{"formula": "CaPt2GaSi", "sg": "P4/nmm", "case": "(100) surface, 6.2 Å film", "xc": "PET-MAD-S 1.6 (machine-learned potential)", "surface energy [J/m2]": 1.1}
{"formula": "In2Te", "case": "(100) film, about 9 Å thick, with Tl for the outermost In", "xc": "r²SCAN", "work function [eV]": 3.6}